C segregant at the N-terminated Ir(111)/WC-type TaN(0001) coincidence interface (on the most open Ir position, 1 solute per 1.02 nm², 16:13 surface-cell ratio, 13.9° in-plane rotation, TaN under 2.7% and 2.7% strain) was studied in r²SCAN (remark: not checked against measurements; an idealized interface, with no sites tried inside the TaN; the solute relaxes over 1 Å off that site), where its segregation energy from an interstitial site in bulk Ir (negative if bound) equals -2.02 eV.